{"compound": "*MoBr3 → *MoBr2 + *Br over Mo(111)", "method": "rev-vdW-DF2", "remark": "this method puts whole depositions too far uphill", "reaction energy (each species adsorbed separately) [eV]": -0.17}
{"compound": "beta-Si3N4", "system": "vacancy-H pair (V(Si)–H(i)), charge -3", "method": "r2SCAN", "Bader charge of N (one atom 1.4 Å from the defect's centre) [e]": -2.08, "Bader charge of N (mean over 3 atoms 2.0 Å from the defect's centre) [e]": -2.21, "Bader charge of Si (one atom 2.6 Å from the defect's centre) [e]": 3.08, "Bader charge of Si (one atom 2.7 Å from the defect's centre) [e]": 3.09, "Bader charge of Si (mean over 2 atoms 2.9 Å from the defect's centre) [e]": 3.08, "Bader charge of N (one atom 3.0 Å from the defect's centre) [e]": -2.31}
{"compound": "SiH3 adsorbed on Si-terminated tetragonal MoSi2(112) precovered with 16.9 Si per nm²", "system": "1.24 nm² cell", "method": "r2SCAN+rVV10//rev-vdW-DF2", "remark": "the same calculation in rev-vdW-DF2 missed its lab check on clean surfaces; the surface itself rearranges; the layer rearranges into a lower form than its reference; the layer has a lower arrangement that the search missed", "formation energy (against SiH4(g) and H2(g)) [eV]": -1.00, "change in adsorption energy from the clean surface (positive if weaker) [eV]": -0.15}
{"compound": "an isolated pair of neutral Rh and Hg atoms", "system": "lowest electronic state found, head-on collision, by centre-of-mass energy", "method": "scalar-relativistic r2SCAN", "remark": "not checked against measurements", "distance of closest approach (at 1 eV) [Å]": 2.136, "distance of closest approach (at 3 eV) [Å]": 1.994, "distance of closest approach (at 10 eV) [Å]": 1.766, "distance of closest approach (at 30 eV) [Å]": 1.524, "distance of closest approach (at 100 eV) [Å]": 1.242, "distance of closest approach (at 300 eV) [Å]": 0.989}
{"compound": "tetragonal (P42/nmc) Hf0.5Zr0.5O2 with Gd on 12.5% of the cation sites and compensating vacancies on 3.12% of the O sites", "system": "clamped to the polar phase's (111) plane at -2% biaxial strain, in its own lowest orientation, one quasi-random Hf14Zr14Gd4O62 cell", "method": "LDA", "remark": "not checked against measurements; the tetragonal cell is distorted, and is tetragonal only on average; nearer to cubic than to tetragonal; 4f levels left out", "computed band gap (counting any defect levels) [eV]": 4.0}
{"compound": "epitaxial Al0.25Ga0.75N on GaN(0001) with no misfit strain relaxation", "system": "Ga atom (bonded to 4 N at 1.95 to 1.97 Å; 3.4 Å from the defect's centre; 6.1 Å into the Al0.25Ga0.75N from the interface at the N face (000-1) of GaN) at interstitial H (charge +1; 4.9 Å into the Al0.25Ga0.75N from the interface at the N face (000-1) of GaN) in a stack", "method": "PBEsol ΔSCF on HSE06 geometries", "remark": "atoms' shifts narrowly missed their lab check; one small model of the interface; the alloy is an ordered stand-in; includes this model's interface dipole", "core-level Ga 2p binding-energy shift (relative to the mean line inside the GaN without the defect) [eV]": 0.43, "initial-state part of the Ga 2p shift (relative to the mean line inside the GaN without the defect) [eV]": 0.39, "final-state (screening) part of the Ga 2p shift (relative to the mean line inside the GaN without the defect) [eV]": 0.04}
{"compound": "sphalerite-type GaN with Zn and Hf occupying 16.7% and 16.7% of the cation sublattice, respectively", "system": "stress-free, one quasi-random Ga32Zn8Hf8N48 cell", "method": "r2SCAN+rVV10", "mean Bader charge of Ga [e]": 1.64, "mean Bader charge of Hf [e]": 2.31, "mean Bader charge of Zn [e]": 1.09, "mean Bader charge of N [e]": -1.66}
{"compound": "reaction Ir(Me-amd)(CO)2* → Ir(CO)2* + Me-amd* on Si-terminated IrSi(011) (axes b < a < c)", "system": "Me-amd: N,N'-dimethylacetamidinate", "method": "harmonic transition-state theory on r2SCAN+rVV10//rev-vdW-DF2", "remark": "the same calculation in rev-vdW-DF2 missed its lab check on barriers", "log10 of the forward rate constant in s⁻¹ (200 °C)": 10.0, "log10 of the forward rate constant in s⁻¹ (300 °C)": 10.5, "log10 of the forward rate constant in s⁻¹ (400 °C)": 10.8, "log10 of the backward rate constant in s⁻¹ (300 °C, per site at unit coverages)": 1.0, "log10 of the reaction probability per collision from the gas (300 °C)": 0.0}
{"compound": "In-Ga-Zn oxide (amorphous, 4:1:1 metal atomic ratio)", "system": "O atom (bonded to 2 In and 1 Ga; 3.69 Å from the defect) at interstitial H (charge +1; as a hydroxyl; nearest metals Zn at 2.4 Å, In at 2.5 Å, In at 2.6 Å, In at 2.7 Å and In at 2.7 Å)", "method": "LAK on r2SCAN geometries", "remark": "such values missed their lab check; a learned potential made the glass", "quadrupole coupling C_Q of ¹⁷O [MHz]": 4.58}
{"compound": "the gas-phase dissociation Ta(CH2Ph)Cl4 → Ta(CH2Ph)Cl3 + Cl", "method": "B2GP-PLYP-D3(BJ)//ωB97X-D3(BJ)", "remark": "not checked against measurements", "bond dissociation energy at 0 K [eV]": 3.90}
{"compound": "methyl-terminated amorphous SiO2 with residual OH (2.8 Si-CH3 and 1.4 OH per nm²), a model of SiOCH", "system": "HfCl4 adsorbed, 1.45 nm² cell", "method": "transition-state theory on ωB97M-V//r2SCAN+rVV10", "remark": "not checked against measurements; one patch of a glass that a learned potential made; the slab may have a lower form", "Arrhenius activation energy of molecular desorption (250 °C) [eV]": 0.99, "log10 of the rate constant of molecular desorption in s⁻¹ (150 °C)": 4.9, "log10 of the rate constant of molecular desorption in s⁻¹ (250 °C)": 7.2, "log10 of the rate constant of molecular desorption in s⁻¹ (350 °C)": 8.7, "log10 of the rate constant of molecular desorption in s⁻¹ (450 °C)": 9.8}
{"compound": "In-Ga-Zn oxide (amorphous, 3:1:1 metal atomic ratio)", "system": "H atom (neighbours In at 1.74 Å (which has 5 O), In at 2.14 Å (4 O); nearest O at 2.62 and 2.71 Å) at interstitial H (charge -1; as H on metal; nearest metals In at 1.7 Å, In at 2.1 Å, In at 3.1 Å, In at 3.5 Å and Ga at 4.0 Å)", "method": "HSE06 on r2SCAN geometries", "remark": "such values missed their lab check, which had only other elements; a learned potential made the glass; usually not the lowest form at this charge; includes a lasting rearrangement of the glass", "quadrupole coupling C_Q of ²H [MHz]": 0.070, "field-gradient asymmetry η": 0.20}